| Crystal | Symmetry | Functional | Remark | Result |
|---|---|---|---|---|
| BaCu3Zn9 | C2/m | r2SCAN meta-GGA | - | volume-normalized absorption cross section of a small nanosphere in water (400–700 nm) 14 μm²/μm³; volume-normalized absorption cross section of a small nanosphere in water (700–1350 nm) 3.2 μm²/μm³ |
| monoclinic NaNbO2F2 | P21/c | r2SCAN meta-GGA | - | electric field gradient (EFG) Vzz at sodium nuclei -0.66 ×10²¹ V/m²; asymmetry parameter of the electric field gradient at Na 0.58; Na quadrupolar coupling magnitude 1.65 MHz; frequency of the uppermost Na NQR line 0.868 MHz; electric field gradient (EFG) Vzz at niobium nuclei -4.94 ×10²¹ V/m²; asymmetry parameter of the electric field gradient at Nb 0.76 |
| Fr3Y(AsO4)2 | P-3m1 | r2SCAN shifted to the HSE06 gap | - | n∞ 1.75; high-frequency relative permittivity 3.05; index of refraction n for 589 nm light 1.77; long-wavelength birefringence 0.021; birefringence value (Δn) at λ = 589 nm 0.022; Abbe number 53 |
| orthorhombic BaPbSe2 | Pmm2 | r2SCAN+rVV10 | - | calculated smallest direct band-gap energy Eg,dir 1.41 eV; calculated fundamental gap including spin–orbit effects 0.70 eV |
| hexagonal LaMnAl11O19 | P63mc | r2SCAN+U | - | energy offset ΔE to the next same-spin valence band 0.00 eV |
| tetragonal HgBi2 | I4/mmm | r2SCAN+rVV10 | - | optical dielectric constant (real part, 633 nm) -17; ε2 at 633 nm 22 |
| trigonal zirconium(I) chloride (ZrCl) | P-3m1 | r2SCAN+rVV10 | - | saturation magnetisation μ_0M_s 0.038 T; P(EF) 39 % |
| orthorhombic lithium metatantalate (LiTaO3) | Cmcm | r2SCAN meta-GGA | - | first-neighbor distance r(Ta–O) 1.97 angstrom; first-neighbor distance r(Li–O) 2.08 angstrom |
| Y6RhPt5 | Immm | r2SCAN meta-GGA | - | formation enthalpy -1.2 eV atom⁻¹ |
| tetragonal Zn2Al2Sn | I4/mmm | r2SCAN meta-GGA | - | Sn 5p PDOS per atom integrated over occupied states 2.7; barycentre of the filled part of the Sn 5p band referenced to the Fermi energy -3.21 eV |
| CsCeGeS4 | P21/m | r2SCAN+rVV10 | - | electron density-of-states effective mass 28 m₀; effective conduction band density of states (300 K) 3.7e+21 per cm³; energy difference from the first conduction band to the next with the same spin 0.01 eV; hole DOS effective mass 22 m₀; 300 K effective density of valence-band states NV 2.6e+21 per cm³; energy offset ΔE to the next same-spin valence band 0.02 eV |
| rhombohedral Tl4Dy3ErS8 | R-3m | HSE06 hybrid DFT | 4f levels left out | calculated fundamental gap including spin–orbit effects 1.87 eV |
| orthorhombic Ti2Sn | Cmcm | r2SCAN meta-GGA | - | Ti 3d PDOS per atom integrated over occupied states 3.0; barycentre of the filled part of the Ti 3d band referenced to the Fermi energy -1.44 eV; Sn 5s PDOS per atom integrated over occupied states 1.4; barycentre of the filled part of the Sn 5s band referenced to the Fermi energy -8.16 eV; Sn 5p PDOS per atom integrated over occupied states 3.2; barycentre of the filled part of the Sn 5p band referenced to the Fermi energy -3.07 eV |
| monoclinic CrV3O8 | Cm | r2SCAN+U | - | Cr 3d PDOS per atom integrated over occupied states 4.0; Cr 3d-band center vs. VBM (occupied states) -3.47 eV; V 3d PDOS per atom integrated over occupied states 2.9; V 3d-band center vs. VBM (occupied states) -4.67 eV; O 2p PDOS per atom integrated over occupied states 4.8; O 2p-band center vs. VBM (occupied states) -4.74 eV |
| tetragonal La2Pd4Sb3P | P-4m2 | r2SCAN meta-GGA | - | average interband contribution to Im(ε) in the 800–2500 nm range 32 |
| C24H20N2O10Pb2 | P-1 | r2SCAN + spin-orbit coupling | - | SOC-induced valence-band spin splitting 0.00 meV; valence-band spin-splitting coefficient α 0.00 eV Å; conduction band spin-splitting energy 0.00 meV; conduction-band spin-splitting constant α 0.00 eV Å |
| monoclinic Cs2Pb2TeSe2 | C2/m | r2SCAN+rVV10 | - | electron density-of-states effective mass 0.58 m₀; effective conduction band density of states (300 K) 1.1e+19 per cm³; ΔE to next CB 1.29 eV; hole effective mass mp* 0.80 m₀; hole DOS effective mass 2.2 m₀; 300 K effective density of valence-band states NV 8.2e+19 per cm³ |
| CsRbInCl3 | C2/m | r2SCAN+rVV10 | - | energy above the convex hull 105 meV atom⁻¹; atomisation energy per atom 3.17 eV atom⁻¹; ρ 3.37 g cm⁻³ |
| monoclinic C4H18B10N2 | C2/c | r2SCAN+rVV10 | - | E(VB) − E(VB−1) 0.12 eV |
| Co2ZnGa2 | P4/mbm | r2SCAN meta-GGA | - | Co 3d PDOS per atom integrated over occupied states 8.0; barycentre of the filled part of the Co 3d band referenced to the Fermi energy -1.92 eV; Zn 3d PDOS per atom integrated over occupied states 10; barycentre of the filled part of the Zn 3d band referenced to the Fermi energy -7.52 eV; Ga 4s PDOS per atom integrated over occupied states 1.2; barycentre of the filled part of the Ga 4s band referenced to the Fermi energy -7.18 eV |
| monoclinic Cs2VTe2Se | C2/m | r2SCAN+rVV10 | - | electron density-of-states effective mass 2.7 m₀; effective conduction band density of states (300 K) 1.1e+20 per cm³; energy difference from the first conduction band to the next with the same spin 0.03 eV; hole effective mass mp* 8.3 m₀; hole DOS effective mass 8.6 m₀; 300 K effective density of valence-band states NV 6.4e+20 per cm³ |
| Co22B6Sb | Fm-3m | r2SCAN meta-GGA | - | electric field gradient (EFG) Vzz at boron nuclei 0.59 ×10²¹ V/m²; asymmetry parameter of the electric field gradient at B 0.00; B quadrupolar coupling magnitude 0.576 MHz; frequency of the uppermost B NQR line 0.288 MHz; electric field gradient (EFG) Vzz at antimony nuclei 0.00 ×10²¹ V/m² |
| tetragonal CaHf(AsO4)2 | I-4m2 | r2SCAN meta-GGA | - | formation enthalpy -2.4 eV atom⁻¹ |
| cubic Ni7Pt | Fm-3m | HSE06 hybrid DFT | - | calculated band gap 0.0 eV |
| orthorhombic VPd5 | Amm2 | r2SCAN meta-GGA | - | electric field gradient (EFG) Vzz at vanadium nuclei -1.85 ×10²¹ V/m²; asymmetry parameter of the electric field gradient at V 0.82; V quadrupolar coupling magnitude 2.32 MHz; frequency of the uppermost V NQR line 0.462 MHz |
| Mn4PuS8 | R-3m | r2SCAN meta-GGA | - | formation enthalpy -1.1 eV atom⁻¹ |
| Co2As2O5 | P-1 | r2SCAN+U | - | electron density-of-states effective mass 7.8 m₀; effective conduction band density of states (300 K) 5.5e+20 per cm³; energy difference from the first conduction band to the next with the same spin 0.10 eV; separation between the spin-up and spin-down conduction band minima 0.26 eV; hole effective mass mp* 12 m₀; hole DOS effective mass 7.4 m₀ |
| triclinic C18H13ClN2O2 | P-1 | r2SCAN + spin-orbit coupling | - | SOC-induced valence-band spin splitting 0.00 meV; valence-band spin-splitting coefficient α 0.00 eV Å; conduction band spin-splitting energy 0.00 meV; conduction-band spin-splitting constant α 0.00 eV Å |
| trigonal Pt3Ag2Au | P-3m1 | r2SCAN meta-GGA | - | platinum 5d density of states at the Fermi energy per eV per platinum atom 0.57; silver 4d density of states at the Fermi energy per eV per silver atom 0.042; gold 5d density of states at the Fermi energy per eV per gold atom 0.080 |
| tetragonal YCu2GaGe | P4/nmm | r2SCAN meta-GGA | - | density of electronic states at εF 0.30 per eV per atom |
| tetragonal Ag4IBrCl2 | I-4 | r2SCAN+rVV10 shifted to the HSE06 gap | - | refractive index at 589 nm (E ⊥ c) 2.07; refractive index along the c axis at 589 nm 2.10 |
| triclinic YS2Cl2 | P-1 | r2SCAN+rVV10 | - | average Y Bader charge 2.09 e; average S Bader charge -0.31 e; average Cl Bader charge -0.73 e |